DFT results

formula; space group; method; result
FePd2Pt5; I4/mmm, tetragonal; r2SCAN; "sizes of spin moments (with spin-orbit coupling, Fe) 3.54 μB; sizes of spin moments (with spin-orbit coupling, Pd) 0.23 μB; sizes of spin moments (with spin-orbit coupling, Pt) 0.35 μB; net spin moment (with spin-orbit coupling) 5.58 μB per formula unit"
Ag2Ir2O7; Fd-3m; r2SCAN; "sizes of spin moments (with spin-orbit coupling, Ir) 0.07 μB; net spin moment (with spin-orbit coupling) 0.40 μB per formula unit"
Fe3Ir12Mo; P4/mmm, tetragonal; r2SCAN; sizes of spin moments (with spin-orbit coupling, Fe) 3.27 μB
BaCr4O12Sb2; I4/m, tetragonal; r2SCAN+U; sizes of spin moments (with spin-orbit coupling, Cr) 2.39 μB
Ba2SrSnN; P4/mmm; r2SCAN+rVV10; "sizes of spin moments (with spin-orbit coupling, Sn) 0.20 μB; sizes of spin moments (with spin-orbit coupling, N) 0.30 μB; net spin moment (with spin-orbit coupling) 0.72 μB per formula unit"
AgMo2O8Yb; I-4, tetragonal; r2SCAN; "sizes of spin moments (with spin-orbit coupling, Yb) 0.79 μB; net spin moment (with spin-orbit coupling) 0.89 μB per formula unit"
IrSnTi6; Pm-3, cubic; r2SCAN; sizes of spin moments (with spin-orbit coupling, Ti) 0.16 μB
Ag2CsF8Hg; P-1, triclinic; r2SCAN; "sizes of spin moments (with spin-orbit coupling, Ag) 0.27 μB; net spin moment (with spin-orbit coupling) 1.00 μB per formula unit"
Co5Ir; Amm2, orthorhombic; r2SCAN; "sizes of spin moments (with spin-orbit coupling, Ir) 0.59 μB; net spin moment (with spin-orbit coupling) 9.66 μB per formula unit"
BiEuSb; Cmcm, orthorhombic; r2SCAN+rVV10; sizes of spin moments (with spin-orbit coupling, Eu) 6.81 μB
MnPaSe4Tl; P21/m, monoclinic; r2SCAN+rVV10; "sizes of spin moments (with spin-orbit coupling, Mn) 3.98 μB; sizes of spin moments (with spin-orbit coupling, Pa) 0.14 μB"
CuTe2V; P21/m, monoclinic; r2SCAN; "sizes of spin moments (with spin-orbit coupling, V) 2.10 μB; net spin moment (with spin-orbit coupling) 2.03 μB per formula unit"